Computed values

MoS2, neutral S vacancy in a sheet, 36-atom cell | PBE | separation of the outermost nuclei along the surface normal 3.203 angstrom | average outward relaxation of the first-neighbor shell around the defect -0.005 angstrom | largest displacement magnitude among host-lattice atoms 0.080 angstrom
ordered Na0.5Li0.5C [Imm2] | PBEsol | total (electronic + ionic) dielectric constant 7.3
ordered InSb0.5P0.5 [P-4m2] | PBEsol | highest phonon frequency at q = 0 for the cell used in the calculation 283.7 cm-1 | alloy formation enthalpy from the F-43m parent compounds InP and InSb 49.19 meV/atom
CaMoS2Cl [I-4m2] | PET-OMat-S (machine-learned potential) | C44 8.95 GPa | isotropic Poisson ratio (VRH) 0.372 | aggregate compressional wave velocity VP 4.943 km s⁻¹ | isotropic aggregate VS 2.231 km s⁻¹ | Debye temperature derived from elastic moduli 257.6 K
KIn4 [I4/mmm], (100) surface, 4.9 Å film | r2SCAN+D3(BJ) | calculated energy gap 0.00 eV
MgZnO2 [P3m1], neutral Zn-on-Mg antisite, 36-atom cell, from the pure elements | LDA (remark: doubtful: it includes the strain energy of another functional's geometry) | formation energy 2.41 eV
Heusler TiNi2Al, (110) surface, 8.3 Å thick film | PBE | mean distance to the closest neighbouring atom 2.474 angstrom | vertical distance between the film's topmost and bottommost nuclei 6.335 angstrom | minimum interatomic distance 2.419 angstrom
ordered Zn0.75Cd0.25O [Pm-3m] | PBE+D3(BJ) (remark: doubtful: it includes the strain energy of another functional's geometry) | formation energy from the elements -1.17 eV/atom
L12 Fe3Ni, (111) surface, 6.0 Å thick film | LDA (remark: doubtful: it includes the strain energy of another functional's geometry) | surface energy 2.99 J/m^2
ordered Ga0.6Al0.4As [R3m] | PBE | mean atomic volume 23.8 Å³ per atom
m-hafnium oxide, (010) surface, 10.3 Å thick film | PBEsol | surface energy 2.73 J/m^2
BaFe2S4 [I4/m], (100) surface, 7.3 Å thick film | LDA (remark: doubtful) | calculated energy gap 0.00 eV
Sn3S2Se4 [C2/m], sheet, 1 layer | r2SCAN+D3(BJ) | ionisation energy 6.42 eV
MnIrB4 [Pmm2] | PBE | unit cell dimension a 2.854 angstrom | unit-cell edge length b 4.601 angstrom | unit-cell parameter c 3.944 angstrom | theoretical density 9.311 g/cm^3 | mean distance to the closest neighbouring atom 1.901 angstrom | minimum interatomic distance 1.735 angstrom
CSi5 [C2/m] | LDA | density of states N(E) averaged over approximately EF ± 0.4 eV 0.156 states/eV per atom
silica [C2], F at the O position (site 3 of 5), substituted fraction x = 1/16 | PBEsol | unit cell dimension a 7.678 angstrom | unit-cell edge length b 11.91 angstrom | unit-cell parameter c 5.143 angstrom | mean distance between the dopant and its 2 nearest neighbours 2.085 angstrom | volumetric strain based on volume per atom 0.310 %
B2 NiMn, neutral Mn-site vacancy, nickel-rich, 32 atoms/cell | r2SCAN (remark: doubtful: it includes the strain energy of another functional's geometry) | formation energy 1.49 eV
TiSTe, neutral Te antisite on the Ti site in a sheet, biaxial strain ε∥ = +3%, cell size 36 atoms, pure-element references | MACE-MPA-0 (machine-learned potential) | formation energy 3.45 eV
ordered In0.6Ga0.4As0.2Sb0.8 [R3m], (11-20) surface, 6.8 Å thick film | PET-OMat-S (machine-learned potential) | surface energy 0.39 J/m^2
ordered Ga0.5Al1.5O3 [R-3], (11-20) surface, 7.3 Å thick film | PBE+D3(BJ) | electron affinity (EA) 4.30 eV
yttrium niobate [P2/c], Ti at the Y position, substituted fraction x = 1/4 | TPSS | total spin moment per cell 1 μ_B | maximum local spin moment 0.827 μ_B
wurtzite gallium arsenide, Fe at the Ga position, with 25% iron | WC | total spin moment per cell 3.026 μ_B | maximum local spin moment 2.579 μ_B
ordered W0.5Mo0.5S0.5Te0.5Se [Pm] | PBE+D3(BJ) | mean atomic volume 20.5 Å³ per atom
In2NP [P3m1], (11-20) surface, 3.8 Å thick film | PBEsol | electron affinity (EA) 3.81 eV